DFT results

formula	theory	d_min(adatom–Co) at the lowest-energy adsorption site [angstrom]	vertical adatom height in the most favourable adsorption site, referenced to the clean surface's outermost atom [angstrom]	Bader charge at the most stable site [e]	adatom spin moment magnitude (Hirshfeld) at the preferred adsorption site [Bohr magnetons]	E_hcp − E_fcc [eV]
a single Co adatom on Co(0001) under 3% of biaxial compression	RPBE	2.28	1.78	0.10	2.16	-0.083